DFT results

| Crystal | Symmetry | System | Method | Remark | Result |
|---|---|---|---|---|---|
| K₂PbCuBr₆ | No. 225 | - | DFT-PBEsol | doubtful | electronic DOS in a window of about ±0.2 eV centered on the Fermi energy 0.192 states/eV per atom |
| CaRu₂P₂ | No. 139 | in the CaFe₂P₂ lattice | revPBE | - | electronic DOS in a window of about ±0.2 eV centered on the Fermi energy 0.425 states/eV per atom |
| CoCuAl5 | Cm | +0.5% biaxial strain in the (010) plane | DFT-PBEsol | - | electronic DOS in a window of about ±0.2 eV centered on the Fermi energy 0.445 states/eV per atom; strain-induced change in total energy 0.167 meV/atom; average in-plane stress (σxx + σyy)/2 (tensile > 0) 0.647 GPa |
| Co₃Cu₄Al | No. 156 | - | revPBE | - | electronic DOS in a window of about ±0.2 eV centered on the Fermi energy 0.590 states/eV per atom; spin polarisation near the Fermi level -44.06 %; highest spin magnetic moment among all atomic sites 1.617 Bohr magnetons |
| CaFeH₃ | No. 221 | - | DFT-PBE | doubtful | electronic DOS in a window of about ±0.2 eV centered on the Fermi energy 0.204 states/eV per atom; spin polarisation near the Fermi level 15.06 % |
| L10 MnPd | No. 123 | - | DFT-PBE | not the ground state; doubtful | electronic DOS in a window of about ±0.2 eV centered on the Fermi energy 0.414 states/eV per atom |
| Nb₂Zr₂TiN₅ | No. 166 | - | DFT-PBEsol | doubtful: the k-mesh, or the interpolation on it, may be too coarse | electronic DOS in a window of about ±0.2 eV centered on the Fermi energy 0.357 states/eV per atom |
| ordered Si₀.₅Ge₀.₁₂₅Sn₀.₃₇₅ | No. 3 | -2% biaxial strain parallel to (001) | r²SCAN+rVV10 | - | electronic DOS in a window of about ±0.2 eV centered on the Fermi energy 0.021 states/eV per atom |
| SnPtS₂Se₂ | No. 12 | - | r²SCAN+rVV10 | - | electronic DOS in a window of about ±0.2 eV centered on the Fermi energy 0.039 states/eV per atom |
| CeRu₂Si₂ | No. 139 | -1.5% equibiaxial strain in (001), other strain components zero | DFT-PBEsol | - | electronic DOS in a window of about ±0.2 eV centered on the Fermi energy 1.101 states/eV per atom; strain-induced change in total energy 10.40 meV/atom; average in-plane stress (σxx + σyy)/2 (tensile > 0) -6.607 GPa |
| Ni₂AlFe | No. 123 | +3% [001] uniaxial strain | DFT-r2SCAN | - | electronic DOS in a window of about ±0.2 eV centered on the Fermi energy 0.562 states/eV per atom; average vF 4.092 10⁵ m/s; spin polarisation near the Fermi level -42.41 %; highest spin magnetic moment among all atomic sites 3.073 Bohr magnetons |
| WTaSe₃Te | No. 156 | -1.2% biaxial strain parallel to (0001) | DFT-PBE | - | electronic DOS in a window of about ±0.2 eV centered on the Fermi energy 0.478 states/eV per atom |
| rhombohedral LaNiO₃ | - | - | DFT-r2SCAN | - | electronic DOS in a window of about ±0.2 eV centered on the Fermi energy 0.115 states/eV per atom; spin polarisation near the Fermi level 99.99 %; highest spin magnetic moment among all atomic sites 0.982 Bohr magnetons |
| PdNb2S3Se3 | Cm | +0.8% uniaxial strain along [010] | vdW-DF2 | - | electronic DOS in a window of about ±0.2 eV centered on the Fermi energy 0.174 states/eV per atom; strain-induced change in total energy 0.642 meV/atom; stress along the uniaxial loading direction (positive for tension) 0.953 GPa |
| CoCrS2Br2 | - | sheet, -0.8% biaxial strain in its plane | DFT-PBEsol | - | electronic DOS in a window of about ±0.2 eV centered on the Fermi energy 0.216 states/eV per atom; spin polarisation near the Fermi level 29.83 %; highest spin magnetic moment among all atomic sites 2.736 Bohr magnetons; strain-induced change in total energy 1.295 meV/atom; mean in-plane 2D stress (positive = tensile) -0.959 N/m |
| TiTaW | Imma | - | DFT-PBE | - | electronic DOS in a window of about ±0.2 eV centered on the Fermi energy 0.931 states/eV per atom |